First-principles data

bare Mo(110) slab, reaction [C4H9S]* + Mo(CO)6 → [C4H9S]Mo(CO)5* + CO at a full inhibitor layer of butanethiol (bound by BuSH → C4H9S* + ½ H2; 5.9 per nm²), 1.54 nm² supercell, gas pressure 10 Pa by transition-state theory on optB88-vdW//r²SCAN+rVV10 (remark: not checked against measurements; a structure isn't fully relaxed; from a constrained structure, not a true saddle; with estimated vibrations) -> log10 of the first-order rate constant for reaction of the adsorbed species, in s⁻¹, at 250 °C -42.4
bare Pt(111) slab, reaction [C5H14NSi]* + Hf(NMe2)4 → NMe2* + [C5H14NSi]Hf(NMe2)3* (Hf(NMe2)4 = tetrakis(dimethylamido)hafnium) at a full inhibitor layer of (dimethylamino)trimethylsilane (bound by SiMe3(NMe2) → SiC5H14N* + ½ H2; 1.8 per nm²), 1.67 nm² supercell, gas pressure 10 Pa by transition-state theory on rev-vdW-DF2//r²SCAN+rVV10 (remark: not checked against measurements; with estimated vibrations) -> log10 of the first-order rate constant for reaction of the adsorbed species, in s⁻¹, at 250 °C -6.8
bare W(110) slab, reaction Hf(NEtMe)4 → Hf(NEtMe)3* + NEtMe* (Hf(NEtMe)4 = tetrakis(ethylmethylamido)hafnium) at a full inhibitor layer of pyridine (bound by pyridine → C5H4N* + ½ H2; 4.7 per nm²), less one molecule per cell,, 1.48 nm² supercell, gas pressure 10 Pa by transition-state theory on rev-vdW-DF2//r²SCAN+rVV10 (remark: not checked against measurements; from a constrained structure, not a true saddle; with estimated vibrations) -> log10 of the first-order rate constant for reaction of the adsorbed species, in s⁻¹, at 250 °C -24.7
NH2/NH-terminated amorphous Si3N4 (4.3 NH2/nm², 4.3 NH/nm²), reaction [C4H8O]* + Ru(tmm)(CO)3 → [C4H8O]Ru(tmm)(CO)2* + CO (Ru(tmm)(CO)3 = tricarbonyl(trimethylenemethane)ruthenium) at a full inhibitor layer of butanal (bound by butanal → C4H8O*; 0.9 per nm²), 1.16 nm² supercell, gas pressure 10 Pa by transition-state theory on optB88-vdW//r²SCAN+rVV10 (remark: not checked against measurements; a spectator ligand has slipped on or left its metal; its edge-sharing tetrahedra may be unusually reactive; one patch of a glass that a learned potential made; the slab has a lower form; with estimated vibrations) -> log10 of the first-order rate constant for reaction of the adsorbed species, in s⁻¹, at 250 °C -13.8
methylated amorphous SiO2 (a model of SiOCH), with 2.8 Si-CH3 and 1.4 OH per nm², reaction O-H* + Ru(tmm)(CO)3 → O-Ru(CO)3(tmm·H)* (Ru(tmm)(CO)3 = tricarbonyl(trimethylenemethane)ruthenium) at a full inhibitor layer of butanoic acid (bound by nPrCOOH + OH* → C4H7O2* + H2O; 0.7 per nm²), 1.45 nm² cell, gas at 10 Pa by transition-state theory on rev-vdW-DF2//r²SCAN+rVV10 (remark: not checked against measurements; one patch of a glass that a learned potential made; the slab may have a lower form; with estimated vibrations) -> log10 of the first-order rate constant for reaction of the adsorbed species, in s⁻¹, at 250 °C -11.4
a-Ta2O5 (4.7 OH/nm²), reaction Ru(EtCp)(dmpd) → Ru(EtCp)* + dmpd* (Ru(EtCp)(dmpd) = (2,4-dimethylpentadienyl)(ethylcyclopentadienyl)ruthenium), 1.27 nm² supercell, gas pressure 10 Pa by transition-state theory on optB88-vdW//r²SCAN+rVV10 (remark: r2SCAN+rVV10 missed its lab check on sticking probabilities; a lower path may exist; one patch of a glass that a learned potential made; the slab has a lower form; with estimated vibrations) -> log10 of the first-order rate constant for reaction of the adsorbed species, in s⁻¹, at 250 °C -12.5
a-HfO2 (6.7 OH/nm²), reaction tBuCOOH → O2CtBu* + H* (by O-H scission; tBuCOOH = pivalic acid), 1.19 nm² supercell, gas pressure 10 Pa by transition-state theory on optB88-vdW//r²SCAN+rVV10 (remark: r2SCAN+rVV10 missed its lab check on sticking probabilities; a lower path may exist; an unconfirmed saddle; one patch of a glass that a learned potential made; other bonds change too; with estimated vibrations) -> log10 of the first-order rate constant for reaction of the adsorbed species, in s⁻¹, at 250 °C 11.0
bare Ru(0001), reaction Ru(tmm)(CO)3 → Ru(tmm)(CO)3* (between the inhibitors; Ru(tmm)(CO)3 = tricarbonyl(trimethylenemethane)ruthenium) at a full inhibitor layer of butylamine (bound by BuNH2 → C4H10N* + ½ H2; 2.5 per nm²), 1.57 nm² cell, gas at 10 Pa by transition-state theory on rev-vdW-DF2//r²SCAN+rVV10 (remark: not checked against measurements; from a constrained structure, not a true saddle; the inhibitors move aside, over an unknown barrier; the top may be a constrained point on the way into the layer; with estimated vibrations) -> log10 of the first-order rate constant for reaction of the adsorbed species, in s⁻¹, at 250 °C 2.0
Cu native-oxide surrogate, Cu2O(100) with 5.6 bridging OH per square nanometer, reaction HfCl4 → HfCl3* + Cl* at a full inhibitor layer of butanethiol (bound by BuSH + OH* → C4H9S* + H2O; 5.6 per nm²), 1.43 nm² supercell, gas pressure 10 Pa by transition-state theory on rev-vdW-DF2//r²SCAN+rVV10 (remark: not checked against measurements; from a constrained structure, not a true saddle; with estimated vibrations) -> log10 of the first-order rate constant for reaction of the adsorbed species, in s⁻¹, at 250 °C -26.5
amorphous Al2O3 with 7.2 OH per nm², reaction Ru(tmm)(CO)3 → Ru(tmm)(CO)2* + CO (Ru(tmm)(CO)3 = tricarbonyl(trimethylenemethane)ruthenium) at a full inhibitor layer of acetylacetone (enol) (bound by Hacac + OH* → C5H7O2* + H2O; 3.6 per nm²), less one molecule per cell,, 1.11 nm² cell, gas at 10 Pa by transition-state theory on rev-vdW-DF2//r²SCAN+rVV10 (remark: not checked against measurements; an unconfirmed saddle; one patch of a glass that a learned potential made; the slab has a lower form; with estimated vibrations) -> log10 of the first-order rate constant for reaction of the adsorbed species, in s⁻¹, at 250 °C -8.5
H-terminated Si(100)-(2×1), one H per surface dimer atom, reaction RuCp2 → Ru(C5H5)* + C5H5* (with further changes of bonds, opening one of the surface's Si-Si bonds; RuCp2 = bis(cyclopentadienyl)ruthenium), 1.18 nm² supercell, gas pressure 10 Pa by transition-state theory on HSE06-D3(BJ)//r²SCAN+rVV10 (remark: r2SCAN+rVV10 missed its lab check on sticking probabilities; a higher saddle may lie on the way; other bonds change too; the saddle covers only part of the step; with estimated vibrations) -> log10 of the first-order rate constant for reaction of the adsorbed species, in s⁻¹, at 250 °C -12.1
hydroxylated m-ZrO2(-111) with 4.5 × 10¹⁴ bridging OH/cm², reaction O-H* + Hf(MeCp)2Me2 → O-Hf(MeCp)Me2* + MeCpH (Hf(MeCp)2Me2 = dimethylbis(methylcyclopentadienyl)hafnium), 1.33 nm² supercell, gas pressure 10 Pa by transition-state theory on ωB97M-V//r²SCAN+rVV10 (remark: r2SCAN+rVV10 missed its lab check on sticking probabilities; a lower path may exist; with estimated vibrations) -> log10 of the first-order rate constant for reaction of the adsorbed species, in s⁻¹, at 250 °C -0.8
clean TiN(100), reaction benzaldehyde → C7H5O* + H* (by C-H scission, with the H going to the surface's N), 1.16 nm² supercell, gas pressure 10 Pa by transition-state theory on rev-vdW-DF2//r²SCAN+rVV10 (remark: this method missed its lab check on sticking probabilities; with estimated vibrations) -> log10 of the first-order rate constant for reaction of the adsorbed species, in s⁻¹, at 250 °C -4.8
a-TiO2 (4.1 OH/nm²), reaction Hf(NMe2)4 → Hf(NMe2)3* + NMe2* (Hf(NMe2)4 = tetrakis(dimethylamido)hafnium), 1.46 nm² supercell, gas pressure 10 Pa by transition-state theory on HSE06-D3(BJ)//r²SCAN+rVV10 (remark: r2SCAN+rVV10 missed its lab check on sticking probabilities; one patch of a glass that a learned potential made; with estimated vibrations) -> log10 of the first-order rate constant for reaction of the adsorbed species, in s⁻¹, at 250 °C 5.6
amorphous MoO3 with 4.1 OH/nm² (model of the native oxide on Mo), reaction O-[C3H9Si]* + HfCl4 → O-HfCl3* + [C3H9Si]Cl at a full inhibitor layer of (dimethylamino)trimethylsilane (bound by SiMe3(NMe2) + H* → SiC3H9* + C2H7N; 2.7 per nm²), less one molecule per cell,, 1.46 nm² supercell, gas pressure 10 Pa by transition-state theory on ωB97M-V//r²SCAN+rVV10 (remark: not checked against measurements; one patch of a glass that a learned potential made; with estimated vibrations) -> log10 of the first-order rate constant for reaction of the adsorbed species, in s⁻¹, at 250 °C -6.1
a-Si2N2O with NH2, OH and NH surface densities of 1.7, 3.4 and 3.4 nm⁻², reaction N-H* + B2H6 → N-B2H5* + H2, 1.18 nm² supercell, gas pressure 10 Pa by transition-state theory on ωB97M-V//r²SCAN+rVV10 (remark: r2SCAN+rVV10 missed its lab check on sticking probabilities; a lower path may exist; its edge-sharing tetrahedra may be unusually reactive; one patch of a glass that a learned potential made; other bonds change too; the slab has a lower form; with estimated vibrations) -> log10 of the first-order rate constant for reaction of the adsorbed species, in s⁻¹, at 250 °C -1.6